First-principles data

- α-cristobalite SiO2(101) with 4.9 NH2 per nm², etch step (*O)2SiF2 + HF(g) + HF(g) → (*O)SiF3 + *OH + HF(g) (HF breaking the Si-O back bond, with a second HF as the proton's relay; once the site has reacted with 1 HF), 1.63 nm² cell: transition-state theory on HSE06-D3(BJ)//r2SCAN+rVV10 with a CCSD(T) cluster correction (remark: r2SCAN+rVV10 missed its lab check on barriers; a higher saddle may lie on the way; the surface is metastable, as it has a lower form) log10 of the rate constant in s⁻¹ for reaction from the adsorbed state at 25 °C -15.0, log10 of the rate constant in s⁻¹ for reaction from the adsorbed state at 250 °C -3.4, log10 of the rate constant in s⁻¹ for reaction from the adsorbed state at 600 °C 2.8